DFT results

With r2SCAN, we obtain for Li₁₈Cd₁₁Sn₉SbHS₃₉ (P1) an average volume per atom of 23 A^3/atom.